First-principles data

Within rev-vdW-DF2, atomic H adsorbed on Ir(111) precovered with 1.9 hfac per nm² (1.61 nm² cell, hfac: hexafluoroacetylacetonate) is found to have a minimum adsorbate–surface H–Ir distance of 1.60 Å.